* non-crystalline In-Ga oxide of metal composition In:Ga = 3:1, Ga atom (bonded to 4 O at 1.83 to 1.89 Å), non-defective cell, melt-quench realization 8: HSE06 on r2SCAN geometries (remark: such values missed their lab check; a learned potential made the glass) quadrupole interaction constant C_Q of the ⁷¹Ga nucleus 25.8 MHz
* corundum (alumina), Zn–H defect pair (Zn(Al)–H(i)), total magnetic moment 0 μB for q = 0 and 1 μB for q = -1, metastable configuration at q = -1: hybrid DFT (HSE06) (remark: one charge is never the lowest (negative U); such energies were too low in their lab check) vertical absorption energy for exciting an electron from the defect at charge -1 to the conduction band 5.82 eV, vertical PL energy, valence band hole captured by the defect at q = -1 2.29 eV
* one HCl molecule on free-standing monolayer h-BN with a triangular 16-atom hole (ten B and six N) whose 12 rim atoms are replaced by O, the relaxed defect's two sides differ, and one is called the upper: rev-vdW-DF2 on r2SCAN+rVV10 geometries (remark: r2SCAN+rVV10 missed its lab check on the few such cases measured; partly strain, at r2SCAN+rVV10's lattice constant; only a gas that has settled in a well meets a barrier) ΔE (free gas → permeation TS) -0.203 eV
* amorphous phase of In-Ga-Zn-O with 5:1:6 cation stoichiometry, O atom (bonded to 2 In and 1 Zn; 3.87 Å from the defect) at an O vacancy with one H 3.2 Å away (charge -1; as H on metal; the missing O was bonded to 1 In, 1 Ga and 1 Zn; the metals nearest to the vacant site are In at 1.7 Å, In at 2.0 Å, In at 2.3 Å, Zn at 2.3 Å and Zn at 3.7 Å): HSE06 on r2SCAN geometries (remark: such values missed their lab check; a learned potential made the glass; the structure isn't a minimum in HSE06; metals trap two of the electrons, and in HSE06 such forms are almost never as stable as charge +1) NQCC C_Q for ¹⁷O 5.60 MHz